Calculated properties

r²SCAN on HSE06 geometries gives a substitutional Mg impurity at the Al site next to a substitutional F impurity at the O site in α-Al₂O₃ (R3̄c) (charge +1, spin 1/2, about C1 symmetry, nucleus: O with 3 Al at 1.88 to 2.08 Å and 1 Mg at 2.22 Å, with the most spin) (remark: HSE06, which gave the structure, may spread the hole too far) a quadrupole coupling eQVzz/h of ¹⁷O of -8.95 MHz and a net spin on the atom (in its Voronoi cell) of 0.560 electrons.

HSE06 gives Cl added to a threefold-coordinated Si atom (bonded to three C) near the interface of SiO₂ with the polar surfaces of 4H-SiC (model 2) (0.8 Å into the 4H-SiC from interface 1, the Si face, (0001), of 4H-SiC against SiO2) (remark: one site in one model) a net spin moment (charge state 0) of 0.00 μB, a length of the Cl atom's shortest bond, to Si (charge state 0) of 2.018 Å and an intrinsic atomic orbital (IAO) charge of the Cl atom (charge state 0) of -0.21 e.

r2SCAN predicts that an extra P atom in amorphous Ru50Ti50 (relaxed from the largest voids, mean over sites) (remark: a learned potential made the glass) has a Bader charge of P (at the easiest hop's saddle) of -1.11 e, a Bader volume of P (at the easiest hop's saddle) of 16.9 Å³, a magnetic moment of P (at the easiest hop's saddle) of 0 μB and a distance from P to its nearest atom (at the easiest hop's saddle) of 2.28 Å.

rev-vdW-DF2 on r²SCAN+rVV10 geometries gives one He atom in amorphous-phase Y₂Si₂O₇ (at one cell's bottleneck, in a ring of 2 Y, 2 Si and 4 O atoms, centred 1.42 Å from the nearest atom of the undisturbed glass, closest contact He to O 2.04 Å) (remark: not checked against measurements; a learned potential made the glass; bonds of the glass change) a barrier to permeation (highest point of the easiest path through the glass, relative to the free gas) of 1.42 eV and a barrier to diffusion (highest point of the easiest path through the glass, relative to the lowest site) of 1.35 eV.

RPBE gives a single Mo adatom on Au(111) under 1.5% of biaxial tension (remark: not checked against measurements) a hopping diffusion barrier in the easiest direction of 0.050 eV and a barrier for exchange with a surface atom of 0.236 eV.

HSE06 gives C on Si's site next to Ge on Si's site in β-Si3N4 (P63/m) (in its lowest form at each charge) (remark: not checked against measurements) a transition level above valence band (-1/-2) of 4.18 eV, a pressure coefficient of the transition level's height above the valence band (-1/-2) of 15 meV/GPa and a pressure coefficient of the transition level's depth below the conduction band (-1/-2) of -1 meV/GPa.

r²SCAN+rVV10 gives tetragonal P42/nmc Hf₀.₅Zr₀.₅O₂ with Ag substituting 6.25% of the cation sites and charge-compensating vacancies on 4.69% of the O sites (stress-free, one quasi-random Hf15Zr15Ag2O61 cell) (remark: the tetragonal cell is distorted, and is tetragonal only on average) an effective coordination number of O of 3.4 and a mean bond length of O of 2.143 Å.

r2SCAN predicts that an O atom (bonded to 2 In and 2 Ga; 2.97 Å from the defect) at an O vacancy holding one H (charge -1; as H on metal; the missing O was bonded to 3 Ga; nearest metals Ga at 1.9 Å, Ga at 2.1 Å, Ga at 2.4 Å, Ga at 2.7 Å and Ga at 3.4 Å) in amorphous In-Ga-O with In:Ga = 1:2 (remark: not checked against measurements; a learned potential made the glass; it may ionize in a larger cell; metals trap two of the electrons, and in HSE06 such forms are almost never as stable as charge +1; without the cell's charged background, about 0.2 eV higher per unit of positive charge; with the core hole its sign may differ) has an initial-state O 1s binding-energy shift (relative to its element's mean in the defect-free film) of -0.15 eV and an initial-state O 1s binding-energy shift (relative to the same atom without the defect) of -0.39 eV.

RPBE//rev-vdW-DF2 predicts that the reaction HCOOH* → HCOO* + H* on Rh(111) precovered with 9.9 F per nm² (1.01 nm² cell) (remark: the barrier may be too high, as the path starts above the reactants' lowest state) has an activation barrier from the adsorbed reactant of 1.91 eV and a reverse activation barrier from the separately adsorbed products of 1.12 eV.

HSE06 predicts that B on Si's site next to P on Si's site in Si2N2O (Cmc21) (charge -1, spin 1/2, about C1 symmetry, nucleus: O with 1 Si at 1.63 Å and 1 P at 1.65 Å, 1.65 Å from the atom with the most spin) (remark: this charge is never the stable one) has a principal ¹⁷O hyperfine value (smallest in size) of -112 MHz, a principal ¹⁷O hyperfine value (middle in size) of -113 MHz, a principal ¹⁷O hyperfine value (largest in size) of -157 MHz and a core-polarization part of the isotropic ¹⁷O hyperfine coupling of 9.88 MHz.

optB86b-vdW on r²SCAN geometries gives vacancy-mediated migration of Nb in Pd2 Si1 (P6̄2m) (on Pd's site, paired with a vacancy of Pd, rich limits set by the pure elements or spontaneous vacancies, ignoring other compounds) (remark: the same calculation in r2SCAN missed its lab check; diffusion in real samples may be far faster) an activation energy of diffusion with equilibrium vacancies (Pd-rich) of 3.32 eV and an activation energy of diffusion with equilibrium vacancies (Si-rich) of 2.31 eV.

rev-vdW-DF2 predicts that the band of the symmetric Mo-O stretch of O bonded to C and two Mo (2 modes per cell) at the reacting site after the step Ru(dmbd)(CO)3 → Ru(dmbd)(CO)2* + CO* (dmbd = 2,3-dimethylbutadiene) on clean Mo(110) (1.1 nm² cell) (remark: not checked against measurements; the product may have lower forms) has an infrared intensity (per cell, field normal to the surface) of 0.1 km/mol.